Computed values

the Σ13 (111) twist grain boundary in fcc Rh | PBEsol + Landauer transport (remark: the same calculation in r2SCAN missed its lab check) | specific resistance: 0.298 fΩ m² | mean electron reflectance: 39.5 % | Landauer conductance divided by cross-sectional area: 1.328 ×10¹⁵ S/m²